Computed values

* F4HgRb2 [I4/mmm]: HSE06 hybrid DFT volume per atom 21.1 Å^3/atom
* LaZnNS [R3m]: r²SCAN+rVV10 volume per atom 19.5 Å^3/atom